First-principles data

* As vacancy near the interface of pseudomorphic In0.5Ga0.5As on InP(001), 9.6 angstroms inside the In0.5Ga0.5As from interface 2, at a site with 2 Ga and 2 In bonds: HSE06 (remark: one site in one model) total spin magnetisation in charge state +1 0.00 Bohr magnetons, shortest In···In separation across the vacancy, charge state +1 3.05 Å
* interstitial H near the interfaces of HfO2 on an interfacial SiO2 layer on Si(001), 1.3 Å from the second SiO2/HfO2 interface, numbered 3, into amorphous HfO2, charge +1 bonded to 1 O, charge -1 bonded to 2 Hf: HSE06 (remark: one site in one model) total spin magnetisation in charge state +1 0.00 Bohr magnetons, nearest-neighbor distance of the H atom, to O, charge state +1 0.976 Å, IAO atomic charge of H for the defect in charge state +1 0.39 e
* an O vacancy near the interface of amorphous ZrO2 on amorphous Al2O3, 4.1 Å into the amorphous Al2O3 from interface 1, at a site bonded to 3 Al: HSE06 (remark: one site in one model) total spin magnetisation in charge state +2 0.00 Bohr magnetons, shortest Al···Al separation across the vacancy, charge state +2 3.20 Å
* V_O–N complex near the a-HfO2/a-InGa3Zn2O8 interface, 1.0 Å into the a-HfO2 from interface 1: HSE06 (remark: one site in one model; the defect moves or rebonds away from this site) total spin magnetisation in charge state +5 0.00 Bohr magnetons, nearest-neighbor distance of the N atom, to O, charge state +5 1.201 Å, IAO atomic charge of N for the defect in charge state +5 0.37 e
* near-interface Si vacancy at nitrided SiO2 on the polar faces of 4H-SiC, 3.2 Å into the 4H-SiC from interface 1, the Si face, (0001), of 4H-SiC against nitrided SiO2, at a site bonded to 4 C: HSE06 (remark: one site in one model) total spin magnetisation in charge state -3 1 Bohr magnetons, shortest C···C separation across the vacancy, charge state -3 3.34 Å, maximum Hirshfeld spin moment on a single atom (C), charge state -3 0.54 Bohr magnetons
* Ge dangling bond (backed by two O and one Ge) with B in place of the Ge near the interface of GeO2 on Ge(001) (model 2), 1.2 Å into the a-GeO2 from interface 1: HSE06 (remark: one site in one model) total spin magnetisation in charge state +1 1 Bohr magnetons, nearest-neighbor distance of the B atom, to O, charge state +1 1.266 Å, IAO atomic charge of B for the defect in charge state +1 0.72 e, maximum Hirshfeld spin moment on a single atom (Ge), charge state +1 0.44 Bohr magnetons
* Si vacancy with added 2 H near the interface of pseudomorphic Si0.75Ge0.25 on Si(001), 3.4 Å deep in Si, measured from interface 1: HSE06 (remark: one site in one model) total spin magnetisation in charge state -2 0.00 Bohr magnetons
* O vacancy near the a-HfO2/monolayer-MoS2 interface, 6.1 Å from interface 2 in a-HfO2, coordinated by 3 Hf: HSE06+D3(BJ) (remark: one site in one model) total spin magnetisation in charge state 0 0.00 Bohr magnetons, shortest Hf···Hf separation across the vacancy, charge state 0 3.31 Å
* interstitial O near the Al2O3/As-terminated In0.5Ga0.5As(001) interface, 3.1 Å into the In0.5Ga0.5As from interface 1, the upper As-terminated (001) face of In0.5Ga0.5As against Al2O3, bonded to 1 As + 1 Ga at charge 0, bonded to 1 Al + 1 Ga at charge -2: HSE06 (remark: one site in one model; its depth differs with its charge) total spin magnetisation in charge state -1 1 Bohr magnetons, nearest-neighbor distance of the O atom, to Al, charge state -1 1.730 Å, IAO atomic charge of O for the defect in charge state -1 -0.89 e, maximum Hirshfeld spin moment on a single atom (As), charge state -1 0.58 Bohr magnetons
* Zn-on-Hf substitutional defect near the amorphous HfO2/amorphous InGaZnO4 heterointerface, 5.5 Å from interface 2 in a-HfO2, coordinated by 7 O: HSE06 (remark: one site in one model) total spin magnetisation in charge state -2 0.00 Bohr magnetons, nearest-neighbor distance of the Zn atom, to O, charge state -2 1.937 Å, IAO atomic charge of Zn for the defect in charge state -2 1.54 e
* oxygen vacancy near the SiO2/Ge(001) interface, a-SiO2 side, 0.7 Å from interface 2, local coordination 1 Ge + 1 Si: HSE06 (remark: one site in one model) total spin magnetisation in charge state 0 0.00 Bohr magnetons, shortest Si-Ge internuclear distance across the vacancy with the defect in charge state 0 2.48 Å
* Ga at the Al site near the GaN(0001) interface with Al2O3 on top, Ga-face (0001) GaN/a-Al2O3 interface 1, site 4.8 Å into the Al2O3, bonded to 4 O: HSE06 (remark: one site in one model) total spin magnetisation in charge state 0 0.00 Bohr magnetons, nearest-neighbor distance of the Ga atom, to O, charge state 0 1.813 Å, IAO atomic charge of Ga for the defect in charge state 0 1.20 e
* Zn on Al's site near the interface of amorphous Al2O3 on amorphous InGa3Zn2O8, 2.0 Å into the amorphous Al2O3 from interface 2, at a site bonded to 4 O: HSE06 (remark: one site in one model) total spin magnetisation in charge state 0 1 Bohr magnetons, nearest-neighbor distance of the Zn atom, to O, charge state 0 1.883 Å, IAO atomic charge of Zn for the defect in charge state 0 1.56 e, maximum Hirshfeld spin moment on a single atom (O), charge state 0 0.69 Bohr magnetons
* Cr adatom on free-standing phosphorene: HSE06 (remark: the same atoms are lower as another defect; the spin is unsure; such sites, shapes and spins missed their lab check) overall spin moment when the charge is 0 6 Bohr magnetons
* O vacancy near the amorphous SiO2/β-Ga2O3(010) interface, 5.3 Å into β-Ga2O3 from interface 1, site bonded to 3 Ga: HSE06 (remark: one site in one model) total spin magnetisation in charge state +2 0.00 Bohr magnetons, shortest Ga···Ga separation across the vacancy, charge state +2 3.44 Å
* interstitial H atom near the interface of an Al2O3 layer on Ge(001), 7.0 Å into the Ge from interface 2, lower (001) face of Ge against Al2O3, bonded to 2 Ge at charge +1 and to 1 Ge at charge -1: HSE06 (remark: one site in one model) total spin magnetisation in charge state +1 0.00 Bohr magnetons, nearest-neighbor distance of the H atom, to Ge, charge state +1 1.651 Å, IAO atomic charge of H for the defect in charge state +1 -0.10 e
* interstitial H near the interface of amorphous Al2O3 on β-Ga2O3(-201), 4.7 Å into the amorphous Al2O3 from interface 1, bonded to 1 O at charge +1, bonded to 2 Al at charge -1: HSE06 (remark: one site in one model) total spin magnetisation in charge state -1 0.00 Bohr magnetons, nearest-neighbor distance of the H atom, to Al, charge state -1 1.749 Å, IAO atomic charge of H for the defect in charge state -1 -0.28 e
* an O vacancy with added Cl near the interface of amorphous HfO2 on amorphous SiO2, 1.2 Å into the amorphous HfO2 from interface 1: HSE06 (remark: one site in one model) total spin magnetisation in charge state +1 0.00 Bohr magnetons, nearest-neighbor distance of the Cl atom, to Hf, charge state +1 2.596 Å, IAO atomic charge of Cl for the defect in charge state +1 -0.32 e
* V_O carrying 2 extra H atoms near the SiO2/GaN(1-100) heterointerface, 0.7 Å into the a-SiO2 from interface 1: HSE06 (remark: one site in one model; the passivant doesn't stay bonded at the defect) total spin magnetisation in charge state +3 1 Bohr magnetons, maximum Hirshfeld spin moment on a single atom (Ga), charge state +3 0.22 Bohr magnetons
* a Ge vacancy near the interface of SiO2 on Si0.75Ge0.25(110) strained to Si, 6.5 Å into the Si0.75Ge0.25 from interface 2, at a site bonded to 1 Ge + 3 Si: HSE06 (remark: one site in one model) total spin magnetisation in charge state -2 0.00 Bohr magnetons, shortest Si···Si separation across the vacancy, charge state -2 2.79 Å
* In dangling bond (backed by two P and one O) with Si in place of the In near the interface of Al2O3 on In-terminated InP(001), 0.4 Å into the InP from interface 1, its upper cation-terminated (001) face against Al2O3: HSE06 (remark: one site in one model; the defect moves or rebonds away from this site) total spin magnetisation in charge state +2 0.00 Bohr magnetons, nearest-neighbor distance of the Si atom, to O, charge state +2 1.585 Å, IAO atomic charge of Si for the defect in charge state +2 1.00 e
* one He atom on free-standing pristine monolayer 1H-MoSe2, at the transition state for passing through: r2SCAN+rVV10 total magnetic moment 0.00 Bohr magnetons, size of the largest atomic magnetic moment antiparallel to the main moment, integrated over its PAW sphere 0.55 Bohr magnetons, largest on-site moment in the PAW sphere, magnitude 0.55 Bohr magnetons
* O interstitial near the amorphous Al2O3/amorphous In3GaZn2O8 interface, interface 2, 3.4 Å into a-In3GaZn2O8, bonds to 1 In + 1 O + 1 Zn (q = 0) and to 1 In + 2 Zn (q = -2): HSE06 (remark: one site in one model) total spin magnetisation in charge state -1 1 Bohr magnetons, nearest-neighbor distance of the O atom, to Zn, charge state -1 1.956 Å, IAO atomic charge of O for the defect in charge state -1 -0.65 e, maximum Hirshfeld spin moment on a single atom (O), charge state -1 0.72 Bohr magnetons
* one Br atom on free-standing graphene with a 21.8° tilt boundary of pentagons and heptagons, where it lands: RPBE-D3(0) on r2SCAN+rVV10 geometries (remark: the spin state depends on the k-mesh) total magnetic moment 0.93 Bohr magnetons